crystal & symmetry & method & heat of formation [eV per atom] \\
\hline
Li$_{6}$TeO$_{6}$ & R$\bar{3}$ & PBEsol & -1.82 \\
Sn$_{3}$SeTe$_{2}$ & C2/c & PBEsol & -0.33 \\